1. Ga3PdPt2Mg3 in P31m, neutral Pt vacancy, 27-site supercell: r2SCAN+D3(BJ)-ATM density of states within about 0.4 eV of the Fermi level 0.314 states/eV per atom
2. Sc3C2 in P-3m1, neutral Sc vacancy (3-fold site), 35-site supercell: DFT-LDA density of states within about 0.4 eV of the Fermi level 0.459 states/eV per atom
3. Rb2NaMgF6 in I4/mmm, Ba substituting for Rb, 1 in 6: BEEF-vdW density of states within about 0.4 eV of the Fermi level 1.364 states/eV per atom
4. Nb2Ta3N5 in P-6m2, substitutional C impurity at the N site (next to 6 Nb), 6.67% C doping: OFR2 density of states within about 0.4 eV of the Fermi level 0.218 states/eV per atom
5. GaB3N2P2 in Cm: HSE06+D3(BJ) density of states within about 0.4 eV of the Fermi level 0.088 states/eV per atom
6. Ti6IrPd in Pm-3: SG4 density of states within about 0.4 eV of the Fermi level 1.339 states/eV per atom
7. Al2LaSi2 in P-3m1: MS-B86bl density of states within about 0.4 eV of the Fermi level 0.329 states/eV per atom
8. Co2IrNb in P4/mmm, neutral Nb vacancy, 32-site supercell: hybrid DFT (HSE06) density of states within about 0.4 eV of the Fermi level 0.400 states/eV per atom
9. GeSi7 in R-3m: N12-SX density of states within about 0.4 eV of the Fermi level 0.382 states/eV per atom
10. VW3S4Te4 in P3m1: r2SCAN+rVV10 (remark: doubtful) density of states within about 0.4 eV of the Fermi level 0.166 states/eV per atom
11. PdIrMg4Ge2 in P-6m2: r2SCAN+D3(BJ)-ATM density of states within about 0.4 eV of the Fermi level 0.172 states/eV per atom
12. Zr3Hf3CN3 in Cm, neutral Zr-on-Hf antisite (next to 3 C and 3 N), 30-site supercell: MS1 density of states within about 0.4 eV of the Fermi level 0.492 states/eV per atom
13. Ca5Mg in P-6m2, Al substituting for Mg, 1 in 4: HSE03 density of states within about 0.4 eV of the Fermi level 0.929 states/eV per atom
14. B2 CoAl in Pm-3m, V substituting for Co, 1 in 16: DFT (PBEsol) density of states within about 0.4 eV of the Fermi level 0.492 states/eV per atom, spin polarisation near the Fermi level 7.90 %, net spin moment of the cell 3.356 μB, largest spin moment on one atom 1.769 μB
15. HfW3C4 in P-1: rev-vdW-DF2 density of states within about 0.4 eV of the Fermi level 0.351 states/eV per atom
16. Co8Ge in I4/mmm: DFT (PBEsol) density of states within about 0.4 eV of the Fermi level 1.085 states/eV per atom, spin polarisation near the Fermi level -48.08 %, largest spin moment on one atom 1.484 μB
17. NiPd4Fe3 in I4/mmm: DFT (r2SCAN) density of states within about 0.4 eV of the Fermi level 0.644 states/eV per atom, spin polarisation near the Fermi level -60.84 %, largest spin moment on one atom 3.376 μB
18. Sn4Ge11Si in P3m1, neutral Ge vacancy (site 9 of 11), 48-atom cell: HSE03 (remark: doubtful: a label or description may not fit the structure that was computed) density of states within about 0.4 eV of the Fermi level 0.140 states/eV per atom
19. Al3Ni3Fe2 in Amm2: DFT (r2SCAN) density of states within about 0.4 eV of the Fermi level 0.493 states/eV per atom, spin polarisation near the Fermi level -26.15 %, largest spin moment on one atom 3.044 μB
20. Ni4GeSi in P4mm, substitutional Fe impurity at the Ni site (12-fold site), on 1 of 16 sublattice sites: DFT (r2SCAN) density of states within about 0.4 eV of the Fermi level 0.455 states/eV per atom
21. Pt2BaP2 in I4/mmm: r2SCAN+SOC density of states within about 0.4 eV of the Fermi level 0.384 states/eV per atom
22. InLa5Te4 in I4/m, substitutional S impurity at the Te site, on 1 of 16 sublattice sites: HSEsol density of states within about 0.4 eV of the Fermi level 0.367 states/eV per atom
23. CoMg13 in C2/m: DFT (PBEsol) density of states within about 0.4 eV of the Fermi level 0.417 states/eV per atom
24. Sc2AsTe in P63/mmc, (11-20) surface, 7.8 Å thick film: hybrid DFT (HSE06) density of states within about 0.4 eV of the Fermi level 0.439 states/eV per atom
25. Ti2TaZn6 in P6/mmm, neutral Ta-on-Zn antisite, 27-atom cell: HLE17 density of states within about 0.4 eV of the Fermi level 0.835 states/eV per atom
26. VNb2TaC4 in R-3m: HLE17 density of states within about 0.4 eV of the Fermi level 0.487 states/eV per atom
27. Ag6Ba2As5 in I4/mmm, neutral Ag vacancy (4-fold site), 26-site supercell: hybrid DFT (HSE06) density of states within about 0.4 eV of the Fermi level 0.233 states/eV per atom
28. HfPd6In in P4/mmm: WC density of states within about 0.4 eV of the Fermi level 0.474 states/eV per atom
29. Ru2TaTi in Cmmm, neutral Ta vacancy (next to 8 Ru, 4 Ta and 2 Ti), 24-site supercell: rev-vdW-DF2 density of states within about 0.4 eV of the Fermi level 0.479 states/eV per atom
30. PtNb2Zr in Ama2: r2SCAN-L density of states within about 0.4 eV of the Fermi level 0.817 states/eV per atom
31. GaPd2Ba in Pmmn, neutral native Ba interstitial, 32-site supercell: r2SCAN-L density of states within about 0.4 eV of the Fermi level 0.396 states/eV per atom
32. PdTiGe in P-62m, substitutional Fe impurity at the Pd site, on 1 of 9 sublattice sites: DFT (PBEsol) density of states within about 0.4 eV of the Fermi level 0.616 states/eV per atom, spin polarisation near the Fermi level 0.02 %, net spin moment of the cell 0.925 μB, largest spin moment on one atom 1.003 μB